When an O atom (neighbours Zn at 1.90 Å (which has 4 O), In at 2.00 Å (3 O), In at 2.07 Å (5 O); 3.54 Å from the defect) at an O vacancy holding one H (charge 0; as H on metal; the missing O was bonded to 1 In and 3 Zn; nearest metals Zn at 1.9 Å, Zn at 2.1 Å, Zn at 2.3 Å, In at 2.5 Å and Ga at 3.7 Å) in amorphous phase of InGaZnO4 (270 K/ps quench) is calculated with r2SCAN meta-GGA (remark: not checked against measurements; a learned potential made the glass; the structure isn't a minimum in HSE06; this form is never the stable one in HSE06), the ¹⁷O isotropic hyperfine coupling constant is -51.8 MHz, the principal ¹⁷O hyperfine coupling constant of smallest magnitude is -39.7 MHz, the intermediate-magnitude ¹⁷O A-tensor principal component is -40.7 MHz and the ¹⁷O HFC tensor principal value of greatest magnitude is -74.9 MHz.